formula & symmetry & functional & result \\
\hline
Fe$_2$Co$_2$B & P4/nmm & r²SCAN & cell volume per atom 9.9 Å3/atom \\
Na$_8$ZnMn$_2$O$_3$F$_8$ & Cm & r2SCAN+U & bulk modulus B 64 GPa \\
CaMo$_3$P & P$\bar{3}$m1 & r²SCAN & heat of formation -0.49 eV atom⁻¹ \\
Nb$_3$In$_6$Si & Cm & r²SCAN & net spin moment 0.00 Bohr magnetons per atom \\